At the r²SCAN+U level, triclinic SrMnO2(SO4) (P-1) shows a mean atomic volume of 12.7 Å³/atom.

According to diffusion Monte Carlo on cohesion (with LDA's fixed nodes, against r²SCAN), rhombohedral boron oxide (R-3c) has a DMC correction to the cohesive energy of 0.00 eV per atom.

According to r²SCAN+rVV10, monoclinic BiRuO5 (bismuth ruthenium oxide) (C2/c) has a mean atomic volume of 15.8 Å³/atom.

According to r²SCAN+DMFT at 600 K with a fixed double counting, orthorhombic intermetallic RhPdSn (Pnma) has a magnetic-ion contribution to the states at the poorer edge of the DMFT gap (0 if there is no gap or a wide band sets it) of 0.00 %.

According to r2SCAN meta-GGA, cubic Zn4HfN4 (zinc hafnium nitride) (I213) has a total magnetic moment per atom of 0.00 μB/atom.

At the r2SCAN meta-GGA level, Sr2Ca3O5 (R-3m) shows a ΔHf of -3.10 eV per atom.

According to r²SCAN+rVV10, a (1 1 0) slab of B3 aluminum antimonide has a VBM depth below vacuum of 5.09 eV. In the lab, it shows an ionisation energy of 5.22 eV (single crystal, (110) face, 2e+17 carriers per cm³, 300 K, p-type, photoemission threshold).

At the r²SCAN+rVV10 level, trigonal Y3AlSb4 (yttrium aluminum antimonide) (P3m1) shows a ΔHf of -1.09 eV per atom.

At the r2SCAN meta-GGA level, orthorhombic ZnGa2Sb2Te (Imm2) shows a mean atomic volume of 28.8 Å³/atom.

At the r²SCAN+U+rVV10 level, V2WO7 (P21) shows a mass per unit volume of 6.22 g/cm3 and a formation energy ΔEcp relative to the most competing phases of 29 meV/atom. In the lab, V2WO7 (monoclinic, C2) shows a density of 5.41 g/cm³ (directly measured, not X-ray).

At the r²SCAN+rVV10 level, triclinic Fe4SnSe3S2 (P-1) shows a calculated bandgap of 0.06 eV.

At the r²SCAN+rVV10 level, Mn2ZrS4 (P4122) shows a largest atom-resolved magnetic moment of 4.26 μB, a μ0M of 0.00 T and a lowest energy among non-FM spin configurations, referenced to FM of -103.1 meV per magnetic atom.

According to r2SCAN meta-GGA, RbNa4Hf3Ti4Te14 (P-3m1) has a mean atomic volume of 29.3 Å³/atom.

At the r²SCAN+rVV10 level, Sb4As2Te3 (P-1) shows a mean atomic volume of 30.4 Å³/atom.

At the HSE06 hybrid DFT level, rhombohedral ZnAlAsTe (R3m) shows a calculated direct gap Eg^dir of 1.88 eV.

At the r²SCAN+rVV10 level, triclinic LaYNi2Te5 (lanthanum yttrium nickel telluride) (P1) shows a mass per unit volume of 6.85 g/cm3, a formation energy ΔEcp relative to the most competing phases of 57 meV/atom, a cohesion energy of 4.46 eV per atom and a Fermi-level density of states of 0.23 per eV per atom.

At the r²SCAN+DMFT at 600 K with a fixed double counting level, Co2Sn5 (C2/c) shows a magnetic-ion contribution to the states at the poorer edge of the DMFT gap (0 if there is no gap or a wide band sets it) of 0.00 %.

According to r2SCAN meta-GGA, monoclinic Nb3CrSb8 (niobium chromium antimonide) (Pm) has a rigidity modulus of 61 GPa and an elastic modulus of 147 GPa.

According to r²SCAN+DMFT at 600 K with a fixed double counting, LiFeAs (P4/nmm) (double counting: fixed, bands: r2scan, kelvin: 600) has a magnetic-ion contribution to the states at the poorer edge of the DMFT gap (0 if there is no gap or a wide band sets it) of 0.00 %.

According to r2SCAN meta-GGA, monoclinic CaIn2O2 (calcium indium oxide) (Cm) has a mean atomic volume of 17.7 Å³/atom.

According to r2SCAN meta-GGA, tetragonal TiGe3 (titanium germanide) (I4/mmm) has a ΔHf of -0.12 eV per atom.

At the r2SCAN meta-GGA level, hexagonal Co2SnGe (cobalt tin germanide) (P-6m2) shows a total magnetic moment per atom of 0.00 μB/atom.

At the r²SCAN+rVV10 level, trigonal CuAu5Se3 (copper gold selenide) (P-3m1) shows a total magnetic moment per atom of 0.00 μB/atom.

According to r2SCAN meta-GGA, MnPdZn (Pnma) has a mass per unit volume of 8.70 g/cm3, a cohesion energy of 3.34 eV per atom and a Fermi-level density of states of 0.294 per eV per atom.